Simulation summary

Sn<sub>3</sub>Si<sub>5</sub>C<sub>6</sub>Ge<sub>2</sub> (P1, No. 1), Pb<sub>Si</sub> defect (site 5 of 5), substitution level 1/10 / SOGGA (remark: doubtful: it includes the strain energy of another functional's geometry) / substitutional energy: 1.53 eV